DFT results

With r2SCAN-D4/SMD//B3LYP-D4, we obtain for the aqueous reaction CH3C(O)OOH + H14OSi9 (SMILES O[Si]12[SiH2][SiH]3[SiH2][SiH]([SiH2][SiH]1[SiH2]3)[SiH2]2) → CH3COOH + H14O2Si9 (SMILES O[Si]12O[SiH2][SiH]3[SiH2][SiH]([SiH2][SiH]1[SiH2]3)[SiH2]2) (undissociated molecules at 1 mol/L in pure water, no explicit solvent) (remark: checked against only a few measurements) a Gibbs energy of reaction at 25 °C of -491.1 kJ/mol.